According to r2SCAN+rVV10, the HF(110) surface [Cmc2_1] has an ionization potential of 10.44 eV.